First-principles data

With DFT (LDA), we obtain for a neutral Mg-on-Ni antisite in MgNi4Al8 (space group C2/m) (26-atom cell, from the pure elements) (remark: doubtful: it includes the strain energy of another functional's geometry) a defect formation energy of 2.48 eV.
With DFT-r2SCAN, we obtain for Fr3KBr3Cl (space group Amm2) an elastic Debye temperature of 104.2 K.
Calculations on Sc4ZrNi5 (space group P4/mmm) with DFT-r2SCAN yield a density of states within about 0.2 eV of the Fermi level of 0.751 states/eV per atom.
With DFT-r2SCAN, we obtain for RuCoNi2Al4 (space group P4/mmm) a density of states within about 0.4 eV of the Fermi level of 0.270 states/eV per atom, a spin polarisation near the Fermi level of 16.47 % and a largest spin moment on one atom of 1.014 μB.
Calculations on Sc4GeAs2Se (space group P2/m) with DFT-PBEsol yield a bulk modulus of 89 GPa.
Calculations on the neutral Fr vacancy in FrRb2Br3 (space group P-3m1) (24-site supercell) with N12 yield a net spin moment of the cell of 0.999 μB and a largest spin moment on one atom of 0.092 μB.
With vdW-DF-cx, we obtain for a 2D form of InGa2TeSe2 (space group Cm) (1-layer-thick film) (remark: doubtful) an electron affinity of 3.85 eV.
With r2SCAN+rVV10, we obtain for HfSn3Te4 (space group I4mm) a density of states within about 0.4 eV of the Fermi level of 0.704 states/eV per atom.
With DFT (LDA), we obtain for a neutral Ga vacancy (site 1 of 3) in Ga3Al3P5Sb (space group P3m1) (36-atom cell) a calculated widest gap near the Fermi level of 0.255 eV and a calculated gap between filled and empty levels of 0.000 eV.
Calculations on a substitutional vanadium impurity at the Sc site (site 3 of 3) in B-type scandia (space group C2/m) (site fraction 1/12) with DFT-PBEsol yield a substitution energy of 3.54 eV.
Calculations on the neutral Ga vacancy in Ca2Pt2GaSn3 (space group Cm) (32-atom host supercell, chemical potentials taken from the elemental phases) with DFT-r2SCAN yield a defect formation energy of 1.01 eV.
Calculations on the (010) surface of MgCuInTe3 (space group Cm) (6.6-Å-thick slab) with DFT-HSE06 yield a mean distance to the nearest neighbour of 2.646 Å, a distance between the film's outermost nuclei of 4.878 Å and a shortest distance between two atoms of 2.543 Å.